First-principles data

Task: estimate the r²SCAN result for an O atom (bonded to 2 In and 3 Zn at 1.97 to 2.53 Å) in In-Zn-O in the amorphous phase (In:Zn at. ratio 1:2) (quenched structure 7, no defects) (remark: such values missed their lab check; a learned potential made the glass).
Answer: ¹⁷O C_Q -2.42 MHz and quadrupolar asymmetry parameter ηQ 0.40

Task: estimate the r²SCAN result for an O atom (bonded to 3 Ga at 1.84 to 2.01 Å) in amorphous Ga2O3 (a-Ga2O3) (quenched structure 7, no defects) (remark: such values missed their lab check; a learned potential made the glass).
Answer: ¹⁷O C_Q 6.67 MHz and quadrupolar asymmetry parameter ηQ 0.70

Task: estimate the r²SCAN result for an O atom (bonded to 3 In; 2.95 Å from the defect) at an O vacancy holding two H (charge +2; as one H on metal and a hydroxyl; the missing O was bonded to 2 In and 2 Ga; nearest metals Ga at 2.0 Å, In at 2.3 Å, Ga at 2.3 Å, In at 3.0 Å and In at 3.3 Å) in In-Ga-O in the amorphous phase (In:Ga at. ratio 1:1) (remark: such values missed their lab check; a learned potential made the glass).
Answer: ¹⁷O C_Q 4.03 MHz and quadrupolar asymmetry parameter ηQ 0.35

Task: estimate the r²SCAN result for an O atom (bonded to 2 In and 1 Ga at 1.82 to 2.14 Å) in In-Ga-O in the amorphous phase (In:Ga at. ratio 2:1) (quenched structure 5, no defects) (remark: such values missed their lab check; a learned potential made the glass).
Answer: ¹⁷O C_Q 4.94 MHz and quadrupolar asymmetry parameter ηQ 0.48

Task: estimate the LAK on r2SCAN geometries result for an O atom (bonded to 2 Ga and 1 Zn; 3.19 Å from the defect) at an O vacancy (charge +2; the missing O was bonded to 2 Ga and 1 Zn; nearest metals Ga at 1.9 Å, Zn at 2.3 Å, Ga at 2.6 Å, Zn at 3.2 Å and Zn at 3.2 Å) in amorphous oxide with a metal composition of In:Ga:Zn = 1:2:1 (remark: such values missed their lab check; a learned potential made the glass).
Answer: ¹⁷O C_Q 5.34 MHz

Task: estimate the HSE06 on r2SCAN geometries result for an O atom (bonded to 1 Ga and 2 Zn; 3.27 Å from the defect) at an O vacancy with one H 2.1 Å away (charge -1; as H on metal; the missing O was bonded to 1 In, 1 Ga and 1 Zn; the metals nearest to the vacant site are Zn at 1.5 Å, Ga at 1.6 Å, In at 2.4 Å, Ga at 3.1 Å and Zn at 3.3 Å) in amorphous oxide with a metal composition of In:Ga:Zn = 1:3:2 (remark: such values missed their lab check; a learned potential made the glass; the structure isn't a minimum in HSE06; metals trap two of the electrons, and in HSE06 such forms are almost never as stable as charge +1; the sign means little, as η is near 1).
Answer: ¹⁷O C_Q -3.70 MHz

Q: What does HSE06 on r2SCAN geometries give for an O atom (bonded to 1 In and 2 Zn at 1.94 to 2.14 Å) in In-Zn-O in the amorphous phase (In:Zn at. ratio 1:5) (quenched structure 5, no defects) (remark: such values missed their lab check; a learned potential made the glass)?
A: The ¹⁷O C_Q is 4.05 MHz.

Q: What does HSE06 on r2SCAN geometries give for an O atom (bonded to 1 In, 1 Ga and 1 Zn; to 2 In, 1 Ga and 1 Zn without the defect; 2.61 Å from the defect) at interstitial H (charge -1; as a hydroxyl; nearest metals Zn at 2.4 Å, In at 2.5 Å, In at 2.5 Å, Ga at 2.7 Å and Ga at 2.7 Å) in amorphous In-Ga-Zn oxide (In:Ga:Zn = 2:3:1) (remark: such values missed their lab check; a learned potential made the glass; metals trap two of the electrons, and in HSE06 such forms are almost never as stable as charge +1)?
A: The ¹⁷O C_Q is 4.86 MHz.

Q: What does HSE06 on r2SCAN geometries give for an O atom (bonded to 3 Ga at 1.87 to 1.95 Å) (the lower in coupling of 2 such) in Ga-Zn-O in the amorphous phase (Ga:Zn at. ratio 5:1) (quenched structure 3, no defects) (remark: such values missed their lab check; a learned potential made the glass; the sign means little, as η is near 1)?
A: The ¹⁷O C_Q is 4.80 MHz.

Task: estimate the r²SCAN result for an O atom (bonded to 1 In and 2 Ga; 3.67 Å from the defect) at an O vacancy (charge +2; the missing O was bonded to 2 In and 1 Ga; nearest metals In at 2.1 Å, Ga at 2.2 Å, In at 2.5 Å, In at 2.9 Å and In at 3.1 Å) in In-Ga-O in the amorphous phase (In:Ga at. ratio 1:2) (remark: such values missed their lab check; a learned potential made the glass; includes a lasting rearrangement of the glass).
Answer: ¹⁷O C_Q 7.28 MHz and quadrupolar asymmetry parameter ηQ 0.23

Q: What does HSE06 on r2SCAN geometries give for an O atom (bonded to 3 Ga at 1.82 to 1.88 Å) (the higher in coupling of 2 such) in amorphous In-Ga oxide (In:Ga = 1:5) (defect-free, quenched sample 4) (remark: such values missed their lab check; a learned potential made the glass)?
A: The ¹⁷O C_Q is 5.50 MHz.

Q: What does r²SCAN give for an O atom (bonded to 1 Ga and 2 Zn; 2.65 Å from the defect) at interstitial H (charge +1; as a hydroxyl; nearest metals Ga at 2.4 Å, Ga at 2.4 Å, Zn at 2.5 Å, Zn at 2.6 Å and Zn at 2.9 Å) in Ga-Zn-O in the amorphous phase (Ga:Zn at. ratio 1:1) (remark: such values missed their lab check; a learned potential made the glass)?
A: The ¹⁷O C_Q is 6.13 MHz and the quadrupolar asymmetry parameter ηQ is 0.44.

Q: What does LAK on r2SCAN geometries give for an O atom (bonded to 3 In; 3.84 Å from the defect) at interstitial H (charge -1; as a hydroxyl; nearest metals Zn at 2.4 Å, Zn at 2.5 Å, Zn at 2.5 Å, Zn at 2.6 Å and In at 3.0 Å) in In-Zn-O in the amorphous phase (In:Zn at. ratio 2:1) (remark: such values missed their lab check; a learned potential made the glass; it may ionize in a larger cell; metals trap two of the electrons, and in HSE06 such forms are almost never as stable as charge +1)?
A: The ¹⁷O C_Q is 4.17 MHz.

Q: What does r²SCAN give for an O atom (bonded to 1 In, 1 Ga and 1 Zn; to 2 In, 1 Ga and 1 Zn without the defect; 3.29 Å from the defect) at an O vacancy (charge 0; the missing O was bonded to 2 In and 1 Zn; nearest metals In at 1.9 Å, Zn at 2.3 Å, Zn at 2.6 Å, In at 2.7 Å and Zn at 3.2 Å) in amorphous oxide with a metal composition of In:Ga:Zn = 2:1:2 (remark: such values missed their lab check; a learned potential made the glass; it may ionize in a larger cell)?
A: The ¹⁷O C_Q is 5.13 MHz and the quadrupolar asymmetry parameter ηQ is 0.55.

Q: What does HSE06 on r2SCAN geometries give for an O atom (bonded to 4 In at 2.10 to 2.37 Å) in In-Ga-O in the amorphous phase (In:Ga at. ratio 3:1) (quenched structure 5, no defects) (remark: such values missed their lab check; a learned potential made the glass)?
A: The ¹⁷O C_Q is 2.71 MHz.

Q: What does r²SCAN give for an O atom (bonded to 2 In and 1 Zn at 1.90 to 2.12 Å) in amorphous oxide with a metal composition of In:Ga:Zn = 10:1:1 (quenched structure 7, no defects) (remark: such values missed their lab check; a learned potential made the glass)?
A: The ¹⁷O C_Q is 4.18 MHz and the quadrupolar asymmetry parameter ηQ is 0.57.

Q: What does HSE06 on r2SCAN geometries give for an O atom (bonded to 3 In; to 4 In without the defect; 3.72 Å from the defect) at interstitial H (charge -1; as a hydroxyl; nearest metals In at 2.4 Å, In at 2.7 Å, In at 2.8 Å, In at 2.8 Å and Zn at 3.2 Å) in In-Zn-O in the amorphous phase (In:Zn at. ratio 5:1) (remark: such values missed their lab check; a learned potential made the glass; it may ionize in a larger cell; metals trap two of the electrons, and in HSE06 such forms are almost never as stable as charge +1; includes a lasting rearrangement of the glass)?
A: The ¹⁷O C_Q is 4.76 MHz.

Task: estimate the r²SCAN result for an O atom (bonded to 2 In, 1 Ga and 1 Zn; 3.51 Å from the defect) at an O vacancy (charge 0; the missing O was bonded to 2 In and 2 Zn; nearest metals Zn at 1.5 Å, In at 1.9 Å, In at 2.3 Å, Zn at 2.3 Å and Zn at 3.5 Å) in amorphous oxide with a metal composition of In:Ga:Zn = 3:1:1 (remark: such values missed their lab check; a learned potential made the glass; it may ionize in a larger cell).
Answer: ¹⁷O C_Q -1.31 MHz and quadrupolar asymmetry parameter ηQ 0.50

Task: estimate the HSE06 on r2SCAN geometries result for an O atom (bonded to 3 Ga; 3.30 Å from the defect) at an O vacancy (charge +2; the missing O was bonded to 2 Ga and 2 Zn; nearest metals Ga at 2.1 Å, Ga at 2.3 Å, Zn at 2.4 Å, Zn at 2.7 Å and Ga at 3.6 Å) in Ga-Zn-O in the amorphous phase (Ga:Zn at. ratio 2:1) (remark: such values missed their lab check; a learned potential made the glass).
Answer: ¹⁷O C_Q 5.56 MHz

Q: What does LAK on r2SCAN geometries give for an O atom (bonded to 2 Ga and 1 Zn; 3.77 Å from the defect) at interstitial H (charge -1; as a hydroxyl; nearest metals Zn at 2.5 Å, In at 2.6 Å, In at 2.7 Å, In at 2.7 Å and In at 2.7 Å) in a-InGaZnO4 model prepared by cooling at 3 K/ps (remark: such values missed their lab check; a learned potential made the glass; metals trap two of the electrons, and in HSE06 such forms are almost never as stable as charge +1; includes a lasting rearrangement of the glass)?
A: The ¹⁷O C_Q is 3.68 MHz.

Task: estimate the r²SCAN result for an O atom (bonded to 2 In and 2 Zn; 3.09 Å from the defect) at an O vacancy holding one H (charge -1; as H on metal; the missing O was bonded to 1 In and 2 Zn; nearest metals Zn at 1.7 Å, Zn at 1.9 Å, In at 2.1 Å, Zn at 3.3 Å and Zn at 3.5 Å) in In-Zn-O in the amorphous phase (In:Zn at. ratio 1:1) (remark: such values missed their lab check; a learned potential made the glass; it may ionize in a larger cell; metals trap two of the electrons, and in HSE06 such forms are almost never as stable as charge +1).
Answer: ¹⁷O C_Q -0.88 MHz and quadrupolar asymmetry parameter ηQ 0.38

Q: What does r²SCAN give for an O atom (bonded to 2 In and 2 Zn; 3.07 Å from the defect) at an O vacancy (charge 0; the missing O was bonded to 2 In and 2 Zn; nearest metals Zn at 1.5 Å, In at 1.9 Å, In at 2.0 Å, Zn at 2.9 Å and Zn at 3.5 Å) in amorphous oxide with a metal composition of In:Ga:Zn = 5:1:3 (remark: such values missed their lab check; a learned potential made the glass; the structure isn't a minimum in HSE06)?
A: The ¹⁷O C_Q is 4.39 MHz and the quadrupolar asymmetry parameter ηQ is 0.26.

Q: What does r²SCAN give for an O atom (bonded to 1 Ga and 3 Zn; 3.33 Å from the defect) at an O vacancy (charge +2; the missing O was bonded to 4 Zn; nearest metals Zn at 1.9 Å, Zn at 2.1 Å, Zn at 2.4 Å, Zn at 3.0 Å and Zn at 3.3 Å) in Ga-Zn-O in the amorphous phase (Ga:Zn at. ratio 1:2) (remark: such values missed their lab check; a learned potential made the glass; the sign means little, as η is near 1)?
A: The ¹⁷O C_Q is 3.00 MHz and the quadrupolar asymmetry parameter ηQ is 0.91.

Task: estimate the HSE06 on r2SCAN geometries result for an O atom (neighbours Zn at 1.90 Å (which has 4 O), Ga at 1.92 Å (4 O), Zn at 1.96 Å (4 O), In at 2.27 Å (6 O); 2.8 Å from the defect) at an O vacancy (charge +2; the missing O was bonded to 2 In and 1 Zn; nearest metals Zn at 2.4 Å, Zn at 2.6 Å, In at 2.7 Å, In at 3.0 Å and In at 3.1 Å) in amorphous oxide with a metal composition of In:Ga:Zn = 2:1:3 (remark: such values missed their lab check; a learned potential made the glass).
Answer: ¹⁷O C_Q -2.00 MHz and quadrupolar asymmetry parameter ηQ 0.75